Computed values

formula  symmetry  system  method  remark  result  expt.
D03 Fe$_3$Ni  -  -  GGA-PBEsol  -  bulk elastic modulus 204 GPa  -
quartz-type germanium(IV) oxide (0001) surface  -  7.7 Å thick layer  PBE+D3(BJ)  -  E$_{surf}$ 1.05 J/m^2  -
lutetium(III) fluoride  No. 165  -  GGA-PBE  -  formation enthalpy -3.92 eV/atom  LuF3 (orthorhombic, Pnma): formation enthalpy = -1680 kJ/mol (298 K)
Cu1 Os1 Zr2  No. 123  -  WC  -  theoretical bandgap energy 0.00 eV  -
WMo2Si6  C222  -  PET-OMat-S+D3(BJ) (machine-learned potential)  -  mean atomic volume 13.1 Å^3/atom  -
Mg4 P2 Se1  No. 123  -  GGA-PBE  -  electronic density of states near the Fermi level (within about 0.4 eV) 0.393 states/eV per atom  -
Co2 Si2 Zr1  No. 139  -  LDA  doubtful: it includes the strain energy of another functional's geometry  formation enthalpy -0.85 eV/atom  -
ordered Ga$_{0.5}$Al$_{0.5}$P$_{0.5}$Sb$_{0.5}$ (11-20) surface  No. 156  4.1 Å thick layer  GGA-PBEsol  -  E$_{surf}$ 0.46 J/m^2  -
ordered Sc$_{0.5}$Al$_{0.5}$N  No. 160  C incorporated on the N sublattice (next to 3 Al and 1 Sc), on 1 of 14 sublattice sites  WC  -  total spin moment m$_s$ of the cell 1 μ_B; highest spin magnetic moment among all atomic sites 0.684 μ_B  -
ordered TaAs$_{0.5}$P$_{0.5}$ (010) surface  No. 44  6.8 Å thick layer  GGA-PBEsol  -  average nearest-neighbor distance ⟨d$_{NN}$⟩ 2.505 Å; film thickness t from the outermost nuclear positions 5.613 Å; minimum interatomic distance 2.468 Å  -
ordered MoS$_{0.25}$Se$_{0.75}$Te  No. 156  neutral Mo antisite on the Se site (site 3 of 3), vs. pure elements, 48 atoms/cell  r2SCAN+rVV10  -  E$_f$ 5.09 eV  -
Ga3PAs2  P3m1  neutral Ga vacancy (next to 1 As and 3 P), under +0.5% of biaxial strain in the (0001) plane ({111} on the underlying cubic axes), 24-atom cell, from the pure elements  r²SCAN  doubtful: it includes the strain energy of another functional's geometry  E$_f$ 4.40 eV  -
In4GaAlN6  P3m1  -  PET-OMat-S (machine-learned potential)  -  bulk elastic modulus 133 GPa  -
GeSiO4  Cmmm  (010) surface, 12.3 Å film  GGA-PBE  -  EA 5.97 eV  -
Mo1 S6 W2  No. 8  atomically thin sheet, 2 ML  rev-vdW-DF2  doubtful  EA 4.10 eV  -
B2 Mo3  No. 127  C incorporated on the B sublattice, on 1 of 12 sublattice sites  GGA-PBE  -  substitution energy E$_{sub}$ 1.90 eV  -
Al4 Ga4 N5 P3  No. 6  -  SevenNet-0 (machine-learned potential)  -  bulk elastic modulus 102 GPa  -
Ge1 Nb1 Si3 W1 (010) surface  No. 38  9.2 Å thick layer  MACE-MPA-0 (machine-learned potential)  -  E$_{surf}$ 1.63 J/m^2  -
Br2 Ge1 I2 Pb1  No. 10  -  rVV10  -  theoretical E$_g$^dir 1.758 eV  -
Fe5 Mn1 (100) surface  No. 12  6.8 Å thick layer  MEAM (force field)  -  E$_{surf}$ 2.18 J/m^2  -
Ba2 Ca1 S6 W1  No. 87  La incorporated on the Ba sublattice, on 1 of 6 sublattice sites  GGA-PBEsol  -  theoretical widest gap in the density of states around E$_F$ 0.392 eV; theoretical energy separation between the highest filled and lowest empty states 0.000 eV  -
copper monoxide  No. 186  -  GGA-PBE  -  electronic density of states near the Fermi level (within about 0.4 eV) 1.120 states/eV per atom  -
ordered Na$_{0.25}$Li$_{0.75}$I  No. 221  -  SevenNet-0 (machine-learned potential)  -  Hill-averaged shear modulus G$_H$ 8.29 GPa; VRH-averaged elastic modulus E 21.31 GPa; max. Γ phonon freq. (computed cell) 145.3 cm⁻¹; mixing energy relative to NaI and LiI in the Fm-3m structure 16.60 meV atom⁻¹; Poisson's ratio (Voigt–Reuss–Hill average) 0.286; polycrystalline longitudinal sound velocity 2.658 km s⁻¹  -
Ge4 Mn1 Nb1  -  thin (100)-oriented layer, ~8 Å slab cut parallel to {001} of the tetragonal parent structure, with Si occupying the outermost Ge sites  r²SCAN  doubtful  electron work function 4.61 eV  -